First-principles data

Calculations on orthorhombic Co2NiAgAl4 (Cmmm, No. 65) with PBEsol yield a lowest optical phonon at the zone centre (negative if imaginary) of 92.37 cm⁻¹.

Calculations on a neutral vacancy on the F sublattice (VF) (site 2 of 6) in triclinic AuSb2F12 (P-1, No. 2) (30-atom host supercell, chemical potentials taken from the elemental phases) with r²SCAN+D3(BJ) (remark: doubtful: a label or description may not fit the structure that was computed) yield a defect formation energy of 2.72 eV.